Calculated properties

r2SCAN+rVV10 predicts that the 6-cation-layer α-Al2O3(11-20) slab (corundum, R-3c) in vacuum (top and bottom surfaces each with 4 H2O added per 36 Å², Miller indices of the 4.8 × 4.8 × 13.0 Å cell) (remark: not checked against measurements; some molecules are loosely bound and turn easily; sensitive to the arrangement of H) has a mean Bader charge on H2O coordinated to 1 cation on the higher-vacuum-level side of -0.05 e.
HSE06 on r2SCAN geometries gives a Zn atom (bonded to 4 O; 3.88 Å from the defect) at interstitial H (charge -1; as a hydroxyl; nearest metals Ga at 2.3 Å, Ga at 2.6 Å, In at 2.9 Å, Ga at 2.9 Å and Zn at 3.0 Å) in amorphous InGaZnO4 (cooled at 270 K/ps) (remark: such values missed their lab check; a learned potential made the glass; metals trap two of the electrons, and in HSE06 such forms are almost never as stable as charge +1; includes a lasting rearrangement of the glass) a ⁶⁷Zn quadrupolar coupling constant C_Q of -8.7 MHz.
r2SCAN+rVV10 gives a surface O atom (bonded to 2 H and Hf; donating an H bond to O; level with the surface's top heavy atom; one of 3 alike) of hydroxylated monoclinic HfO2(-111), with 2.3 terminal OH, 2.3 bridging OH and 2.3 H2O per nm² a minimum O–H bond length of 0.97 Å, a maximum bond distance r_max(O–H) of 1.01 Å, a bond distance R(O–Hf) of 2.29 Å and a d(H···O) of the donated H-bond of 1.64 Å.
ωB97X-D3(BJ) predicts that gaseous SiH(CH3)2(NHNH2) has a molecular dipole moment of 1.72 D.
r2SCAN+rVV10 gives Ag6 supported on H-capped Si(111), with a single H atom per top-layer Si atom (lowest in energy among the heaped or upright isomers) a closest Ag···Ag contact within the cluster of 2.67 Å, a d_min to surface H of 1.92 Å, a Σq_Bader over the cluster atoms of 0.13 e, a Hirshfeld net spin population N↑ − N↓ of the cluster of 0.0 μ_B and a cluster adhesion energy referenced to the unrelaxed gas-phase cluster in its supported shape (positive means bound) of 1.73 eV.
LC-ωPBE-D3(BJ)/SMD//B3LYP-D4 predicts that the aqueous reaction H3PO4 + Ti(NH2)3(NHTi(NH2)3) → Ti(NH2)4 + Ti(NH2)3(OP(O)(OH)2) (in pure water, 1 M undissociated molecules, continuum solvation only) (remark: checked against only a few measurements) has a reaction free energy at 25 °C of -129.3 kJ/mol.
HSE06 on r2SCAN geometries gives an O atom (bonded to 3 In and 1 Zn; 2.95 Å from the defect) at an O vacancy holding two H (charge +2; as one H on metal and a hydroxyl; the missing O was bonded to 3 In; nearest metals In at 2.1 Å, In at 2.1 Å, In at 2.3 Å, In at 3.4 Å and In at 3.6 Å) in indium zinc oxide (amorphous, 5 In per 1 Zn) (remark: such values missed their lab check; a learned potential made the glass; includes a lasting rearrangement of the glass) an oxygen-17 quadrupolar coupling C_Q of -3.21 MHz.
transition-state theory on HSE06-D3(BJ)//r2SCAN+rVV10 gives the reaction O-H* + MoO2Cl2 → O-MoO2Cl* + HCl at a full inhibitor layer of trimethoxy(propyl)silane (bound by Si(nPr)(OMe)3 + H* → SiC5H13O2* + CH4O; 1.6 per nm²), less one molecule per cell, on amorphous Ta2O5 with 4.7 OH/nm² (A = 1.27 nm², P = 10 Pa) (remark: not checked against measurements; an unconfirmed saddle; one patch of a glass that a learned potential made; the slab has a lower form; with estimated vibrations) a log10(r_net / s⁻¹) per site at 250 °C, competing reactions neglected of 3.8, a log10(r_net / s⁻¹) per site at 400 °C, competing reactions neglected of 3.2 and a log10(r_net / s⁻¹) per site at 550 °C, competing reactions neglected of 2.7.
HSE06 on r2SCAN geometries predicts that a Zn atom (bonded to 3 O; 3.07 Å from the defect) at an O vacancy (charge +2; the missing O was bonded to 1 In and 2 Ga; nearest metals In at 2.2 Å, Ga at 3.0 Å, Ga at 3.0 Å, Zn at 3.1 Å and Ga at 3.4 Å) in amorphous In-Ga-Zn oxide (In:Ga:Zn = 1:1:2) (remark: such values missed their lab check; a learned potential made the glass) has a ⁶⁷Zn quadrupolar coupling constant C_Q of 53.4 MHz.
HSE06 ΔSCF on r2SCAN geometries gives a Ga atom (neighbours O at 1.82, 1.84 and 1.88 Å; H at 1.64 Å; nearest metal Zn at 2.97 Å; 1.64 Å from the defect) at an O vacancy holding one H (charge +1; as H on metal; the missing O was bonded to 1 Ga and 2 Zn; nearest metals Ga at 1.9 Å, Zn at 2.0 Å, Zn at 2.6 Å, Zn at 2.8 Å and Zn at 2.9 Å) in amorphous Ga-Zn oxide (Ga:Zn = 1:5) (remark: not checked against measurements; a learned potential made the glass; includes a lasting rearrangement of the glass; without the cell's charged background, about 0.2 eV higher per unit of positive charge) a Ga 2p BE shift vs. mean Ga BE of the defect-free film of 0.26 eV.
B3LYP-D4/C-PCM predicts that the aqueous cleavage of the Si-O bond of Si(OH)3-OSi(OH)3 (a cluster model of SiO2) by water (helped by NH4⁺) (3 extra explicit H2O, [etchant] = 1 M, associative pathway) (remark: this method missed its lab check) has a free energy rise between the two structures that determine the ωB97M-V barrier (25 °C) of 81.1 kJ/mol.
r2SCAN with semicore states predicts that a Ga atom (bonded to 4 O at 1.81 to 1.89 Å) (the lower in coupling of 2 such) in non-crystalline In–Ga–Zn oxide with [In]:[Ga]:[Zn] = 1:3:2 (pristine structure from quench run 4) (remark: such values missed their lab check; a learned potential made the glass; the sign means little, as η is near 1) has a ⁷¹Ga QCC (C_Q) of 15.0 MHz.
r2SCAN+rVV10 gives the reaction InCH3(g) → InCH3* (adsorption of a growth species) on H-passivated GaP(001) 2×2 surface (one H on each dimer, 1.18 nm² cell) (remark: its k-points omit Γ, so the gap may be too wide) a highest occupied level of the slab (before adsorption, relative to vacuum) of -5.05 eV, a lowest unoccupied level of the slab (before adsorption, relative to vacuum) of -3.16 eV, a highest occupied level of the slab (with the molecule adsorbed, relative to vacuum) of -4.81 eV and a lowest unoccupied level of the slab (with the molecule adsorbed, relative to vacuum) of -3.22 eV.
ωB97M-V//ωB97X-D3(BJ) predicts that the gas-phase dissociation F3NO⁺ (in loosely held pieces) → NF3 + O⁺ (remark: not checked against measurements; unsure, as CCSD(T) disagrees) has a fragmentation energy at 0 K of 4.20 eV.
CCSD(T)//ωB97X-D3(BJ) predicts that gaseous InCl3(AsH3) (name: (arsine)trichloroindium) (remark: not checked against measurements) has a vertical IP of 10.99 eV, a VEA of 0.53 eV, an adiabatic electron affinity (anion is a weakly bound complex of fragments) of 1.96 eV and a VDE of the anion (dissociated into weakly bound fragments) of 3.49 eV.
r2SCAN+rVV10 predicts that a surface O atom (bonded to Si; accepting an H bond from N, accepting 2 H bonds from O; 0.3 Å below the adsorbate-free surface's top heavy atom) beside reacted N,N'-dimethyl-2,4-pentanediimine (enamine) (turned into C7H15N2 (with H from the slab, with no bond to the surface)) on (101) surface of α-cristobalite SiO2 with a single-silanol density of 4.9 nm⁻² (coverage 0.61 × 10¹⁴ cm⁻²) (remark: other products may be lower) has a bond distance R(O–Si) of 1.58 Å, a shortest HB length rHB (H to acceptor, accepted from O–H) of 2.06 Å and an acceptor···H separation in the H bond accepted from N–H of 1.66 Å.
r2SCAN on HSE06 geometries gives Al on Hf's site next to a vacancy of O in HfZrO4 (Pc) (polar orthorhombic phase, Hf and Zr in alternate (001) planes, charge +2, spin 1/2, on the O site with 2 Hf and 2 Zr at a mean 2.19 Å, about C1 symmetry, nucleus: O with 2 Hf at 2.05 to 2.25 Å and 1 Zr at 2.10 Å, 2.62 Å from the atom with the most spin) (remark: in a test radical the isotropic part was over 25% off the all-electron value) an isotropic ¹⁷O hyperfine constant A_iso of -19.4 MHz and an anisotropic part b of the ¹⁷O hyperfine interaction (A∥ = a_iso + 2b) of -13.3 MHz.
B2GP-PLYP-D3(BJ)//ωB97X-D3(BJ) predicts that the gas-phase dissociative electron attachment e⁻ + IrCp(NMe3) → IrCp⁻ + NMe3 (remark: not checked against measurements) has an Eth (thermochemical, 0 K) of 0.78 eV.
r2SCAN+rVV10 gives an O dangling bond (backed by two Hf) with added H near the interface of amorphous HfO2 on monolayer WSe2 (1.2 Å into the amorphous HfO2 from interface 2) (remark: one site in one model; a lower structure may be missing; not checked against measurements) a binding energy (positive if bound) relative to interstitial H 5.3 Å into the amorphous HfO2 (Fermi level at the VBM of monolayer WSe2) of 1.52 eV, a binding energy (positive if bound) relative to interstitial H 5.3 Å into the amorphous HfO2 (Fermi level at mid-gap of monolayer WSe2) of 1.52 eV and a binding energy (positive if bound) relative to interstitial H 5.3 Å into the amorphous HfO2 (Fermi level at the CBM of monolayer WSe2) of 1.27 eV.
r2SCAN+rVV10 predicts that the reaction H* + H* → H2(g) (recombinative desorption) at neighbouring atoms of two dimers in one row (Si-H and Si-H) on otherwise clean silicon(001)-2×1 with one germanium atom in the nearest like top site not bonded to the site (2.36 nm² surface cell) (remark: this method missed its lab check on barriers; a bare dimer is flat rather than buckled in some state) has a reaction barrier of 2.26 eV and an Ea,rev (from adsorbed products) of 0.13 eV.
RPBE ΔSCF on r2SCAN+rVV10 geometries gives a C atom (bonded to 3 H and Si; C-Si 1.89 Å; one of 2 alike) of intact adsorbed SiMe3(NHSiMe3) on 0.25 ML O(hcp)/Ru(0001)-(2×2) (coverage 0.99 × 10¹⁴ cm⁻²) (remark: not checked against measurements) a core-level C 1s binding-energy shift (relative to C bonded to 3 H and Si in gaseous SiMe3(NHSiMe3), after adding the adsorbate-free surface's work function) of -1.03 eV.
LDA on r2SCAN+rVV10 geometries gives a free-standing (111) film of 4 cation layers cut from cubic (fluorite, Fm-3m) CeO2 (bare) (remark: not checked against measurements) a γ_surf (mean of both faces) of 1.0 J/m², an energy relative to the bulk cubic (fluorite, Fm-3m) phase of 406.2 meV per cation and a magnitude of the vacuum-level step across the film of 0.00 eV.
binary-encounter-Bethe (BEB) theory on Hartree-Fock orbitals with an ωB97M-V threshold predicts that gaseous SnH2Ph (name: dihydrido(phenyl)tin) (remark: not checked against measurements) has a maximum total EI cross section of 17.2 Å² and a peak position of the electron-impact ionization cross section of 68 eV.
r2SCAN+rVV10 predicts that MoO2Cl2(ads) on clean Pd(111) (coverage 0.95 per nm², reacted: split into MoO2Cl (on Pd) and Cl (on Pd), 1 Mo-Cl bond opened) (remark: this method missed its lab check; other products may be lower) has an energy change on reactive adsorption of the gas-phase molecule (negative if exothermic) of -2.31 eV.
GGA-PBEsol gives Li-Hf co-doped wurtzite GaN with 2.08% Li and 4.17% Hf on the cation sites (zero pressure, one Ga45Hf2LiN48 SQS, single-domain state) (remark: the same calculation in r2SCAN+rVV10 missed its lab check) a d33 of 3.6 pm/V, a d31 of -1.8 pm/V, a d15 of -3.3 pm/V and an effective d33,f of a film clamped by its substrate, along c of 2.57 pm/V.
RPBE on r2SCAN+rVV10 geometries predicts that single Li atom on suspended single-layer 1T-PtSe2 with one V_Se in the top face (remark: not checked against measurements) has a through-sheet diffusion barrier from above, starting at the landing site of 1.18 eV and an Ea for penetration of the sheet from below, from the landing site of 1.03 eV.
r2SCAN meta-GGA gives N_i migration in hexagonal palladium silicide (P-62m, No. 189) (at the highest saddle for diffusion along [001], N next to 1 Si and 2 Pd, host Si displaced off the lattice sites) (remark: rough, from a coarse k-mesh) a V_rel of 13.5 Å^3.
r2SCAN+rVV10 predicts that a ferroelectric Pca2_1 Hf0.5Zr0.5O2(001) film sandwiched between Mo(110) electrodes under short-circuit conditions (8 cation planes thick, ordered alloy, bcc Mo strained to fit the film, abrupt single-domain model, polarization counted from cubic fluorite, with Nb in place of all the outermost cations and 1/2 O added for each outermost cation at its top interface, polarized away from the top interface, at the interface that the polarization points toward) (remark: not checked against measurements; the film reconstructed here) has a number of contacts from film Zr to electrode Mo, normalized by interface area of 13.9 per nm², a length of the shortest contact between zirconium in the film and molybdenum in the electrode of 2.81 Å and a mean interfacial bond length between film Zr and electrode Mo of 3.19 Å.
TASK on r2SCAN geometries gives InP (space group F-43m) doped with C to 1.2×10²¹ cm⁻³ (6.25% substitution of In) (periodic array of neutral dopants, at the undoped r2SCAN+rVV10 lattice, site symmetry 3m, no spin-orbit coupling) (remark: not checked against measurements; another form is close in energy, and other methods may prefer it; the valence band edge is ill-defined) an energy shift on doping of the lowest component of the split valence band maximum in the minority-spin channel of -0.044 eV, a spectral weight of the lowest-lying minority-spin level derived from the valence-band edge of 56 %, a ΔE_VBM (doped − undoped, 2nd-lowest sublevel, minority spin) of 0.212 eV and a spectral weight of the second-lowest VBM-derived level (minority spin) of 17 %.
CCSD(T)//ωB97X-D3(BJ) gives the gas-phase dissociative electron attachment e⁻ + CdH2 → CdH + H⁻ (remark: not checked against measurements) an Eth (thermochemical, 0 K) of 2.30 eV.
r2SCAN+rVV10 predicts that rearranged, initially bare β-Si3N4(0001) with 2.7 N/nm² each replaced by 3 Cl (1.50 nm² surface cell) (remark: a rebuilt layer, which a real surface needn't reach) has a ΔE_vac vs. the unmodified surface (referenced to the potential deep in the slab) of 0.12 eV.
r2SCAN+rVV10 predicts that the reaction Mo(NMe2)4 → Mo(NMe2)3* + NMe2* (Mo(NMe2)4 = tetrakis(dimethylamido)molybdenum) on bare Pt(111) (1.07 nm² cell) (remark: crowded by its periodic images; its electronic state is in doubt; other bonds change too) has a Mo–N separation at the saddle point for the bond that breaks of 2.73 Å and a lower bound on the magnitude of the imaginary vibrational frequency at the transition state of 43 1/cm.